## rock-salt CdS (space group Fm-3m), In substituting for Cd, 1 in 16
GGA-PBEsol results
unit-cell parameter a: 5.412 Å
average distance from the dopant site to its 6 nearest neighbors: 2.672 Å
lattice volume change on a per-atom basis: 0.354 %

## HfTiO4 (space group Pmc21)
GGA-PBEsol results
unit-cell parameter a: 3.856 Å
lattice parameter b: 9.310 Å
c: 6.140 Å
density: 4.374 g/cm3
mean distance to the closest neighbouring atom: 1.893 Å
minimum interatomic distance: 1.786 Å
experiment: HfTiO4 (Pbcn): density = 7.21 g/cm³

## Sc2Te3 (space group R-3m)
PBE+D3(BJ) results
unit-cell parameter a: 4.063 Å
c: 29.84 Å
density: 5.519 g/cm3
mean distance to the closest neighbouring atom: 2.859 Å
average spacing between neighboring layers: 9.947 Å
experiment: Sc2Te3 (phase not stated): density = 5.29 g/cm³

## Cu3Ge (space group P-6m2)
GGA-PBEsol results
unit-cell parameter a: 2.691 Å
c: 8.197 Å